Simulation summary

r2SCAN+rVV10 gives RbBiHgSe3 [#63] a magnetic moment per atom of 0.00 μB/atom.
r2SCAN, from the Fermi surface predicts that Nb2V3Ga [#166] has a directionally averaged Drude plasma energy of 3.04 eV.
r2SCAN+rVV10 predicts that lithium gallium hydride (LiGaH4) [#82] has a bulk elastic modulus of 7 GPa.
HSE06 predicts that K2ZnO2 [#72] has a calculated smallest valence-to-conduction band separation at the same k-point of 3.72 eV.